First-principles data

- TaWMo2Se8 (P-6m2), Cr substituting for Mo, 1 in 6: r²SCAN+rVV10 length of lattice vector a 3.340 angstrom, cell length c 26.09 angstrom, doped-site bond distance d_avg, averaged over the 6 nearest neighbours 2.459 angstrom, relative variation of the volume per atom -0.531 %
- BaSr2CrF8(110) surface (#2), 3.5 Å slab: HISS magnetic moment 0.33 μ_B/atom
- LaGe (Cmcm), (100) surface, 11.3 Å film: r2SCAN surface energy γ 1.31 J m-2
- InGaAl3Sb5(11-20) surface (#160), 8.8 Å slab: SCAN+rVV10 ionization potential (IP) 4.93 eV
- MgScPtAu(110) surface (#216), 9.2 Å slab: PBEsol surface energy γ 1.26 J m-2
- CsRb3F8 (#71): PBEsol volume per atom 19.0 A^3/atom
- Ag3Ga2Al6 (#166), lead incorporated on the aluminum sublattice (next to 9 Al and 3 Ga), substituted fraction x = 1/24: PBEsol (remark: doubtful) N(E) within ~0.4 eV of EF 0.335 states/eV per atom
- Tl2MnCl2Br4(101) surface (#139), 22.8 Å slab: HISS magnetic moment 0.33 μ_B/atom